DFT results

At the PBEsol level, tetragonal Ta4AlGe [I422, #97] (remark: without LO-TO splitting) shows a maximum zone-center phonon frequency (no LO-TO splitting) of 427 1/cm.
According to PET-OMAD-S (machine-learned potential), TaRu5Si4 [P4/mmm] (remark: without LO-TO splitting) has a maximum zone-center phonon frequency (no LO-TO splitting) of 443 1/cm.
According to PET-OMat-S (machine-learned potential), orthorhombic CsLiI2 [Immm, #71] (remark: without LO-TO splitting) has a maximum zone-center phonon frequency (no LO-TO splitting) of 302 1/cm.
According to PBEsol, orthorhombic BaMnN3 [Cmcm, #63] (remark: without LO-TO splitting) has a maximum zone-center phonon frequency (no LO-TO splitting) of 1365 1/cm.
According to PBEsol, hexagonal Mn4AlSnC2 [P-6m2, #187] (remark: not the ground state; without LO-TO splitting) has a maximum zone-center phonon frequency (no LO-TO splitting) of 629 1/cm.
At the PBEsol level, monoclinic Mg2ZrO4 [C2/m, #12] (remark: without LO-TO splitting) shows a maximum zone-center phonon frequency (no LO-TO splitting) of 706 1/cm.
At the r2SCAN level, tetragonal Fe2CuAl3 [P4/mmm, #123] (remark: doubtful; without LO-TO splitting) shows a maximum zone-center phonon frequency (no LO-TO splitting) of 367 1/cm.
At the PBEsol level, monoclinic BaZnIn [C2/m, #12] (remark: without LO-TO splitting) shows a maximum zone-center phonon frequency (no LO-TO splitting) of 139 1/cm.
At the SevenNet-l3i5 (machine-learned potential) level, tetragonal HfZr3Au2 [P4mm, #99] (remark: without LO-TO splitting) shows a maximum zone-center phonon frequency (no LO-TO splitting) of 176 1/cm.
According to PBEsol, Sc2Zr2N3 [C2/m] (remark: without LO-TO splitting) has a maximum zone-center phonon frequency (no LO-TO splitting) of 553 1/cm.
According to PBEsol, tetragonal Zr4CuGa [P4/mcc, #124] (remark: without LO-TO splitting) has a maximum zone-center phonon frequency (no LO-TO splitting) of 259 1/cm.
According to PET-OMat-S (machine-learned potential), monoclinic SnGe3Se3Te [Cm, #8] (remark: without LO-TO splitting) has a maximum zone-center phonon frequency (no LO-TO splitting) of 185 1/cm.